Compound, System, Functional, Remark, Result
O vacancy near the interface of an amorphous HfO2 layer on a WSe2 monolayer, "4.2 Å from interface 2 in a-HfO2, coordinated by 3 Hf", HSE06+D3(BJ), one site in one model; one charge is only metastable; a nearby site is lower; a lower state of another sort isn't counted; a lower structure may be missing; this method missed its lab check; includes rebonding, vertical level above valence band of monolayer WSe2 (charge +1 to +2) -0.26 eV; relaxation energy after the vertical transition from charge +1 to +2 2.32 eV; mass-weighted distortion ΔQ (+2/+1) 26.4 amu^½ Å
gas-phase reaction InEt2(hmds) + NH3 → InEt2(NH2) + SiMe3(NHSiMe3), hmds: bis(trimethylsilyl)amido, ωB97M(2)//PBE0-D3(BJ), not checked against measurements; the saddle lies below the separated products; the barrier from the reactants' complex may be much higher, "enthalpy of activation at 298 K (one step, relative to separated reactants) 2.7 kJ/mol"
adsorbed N(CH3)2 on the Si-terminated (112) surface of tetragonal MoSi2, A = 1.24 nm², rev-vdW-DF2, not checked against measurements, "coverage-dependent average formation energy per adsorbate, θ = 0.8 nm⁻², relative to CH4, NH3 and H2 in the gas phase 0.63 eV; coverage-dependent average formation energy per adsorbate, θ = 1.6 nm⁻², relative to CH4, NH3 and H2 in the gas phase 0.63 eV; coverage-dependent average formation energy per adsorbate, θ = 2.4 nm⁻², relative to CH4, NH3 and H2 in the gas phase 0.67 eV; coverage-dependent average formation energy per adsorbate, θ = 3.2 nm⁻², relative to CH4, NH3 and H2 in the gas phase 0.71 eV; coverage-dependent average formation energy per adsorbate, θ = 4.0 nm⁻², relative to CH4, NH3 and H2 in the gas phase 0.77 eV; coverage-dependent average formation energy per adsorbate, θ = 4.8 nm⁻², relative to CH4, NH3 and H2 in the gas phase 0.87 eV"
a-InGaO (In:Ga = 3:1), "O atom (bonded to 2 In and 1 Ga at 1.85 to 2.26 Å), quenched structure 3, no defects", r2SCAN, such values missed their lab check; a learned potential made the glass, C_Q (e²qQ/h) of ¹⁷O -3.00 MHz; EFG asymmetry parameter η 0.73